DFT results

## unsupported 3-cation-layer HfO$_2$ (100) slab cleaved from the tetragonal P42/nmc phase, clean slab, indexed to a 3.6 × 3.6 × 5.2 Å bulk cell
r2SCAN+rVV10 results
remark: not checked against measurements; the film left that phase as it relaxed, and what it became depends on the search
excess stress per surface in the direction of the 5.16 Å cell edge (positive values tensile): 0.20 N/m
half the slab's total excess 2D stress perpendicular to the 5.16 Å lattice vector (tensile positive): 3.38 N/m
per-face excess shear stress magnitude along the 5.16 Å cell vector: 0.55 N/m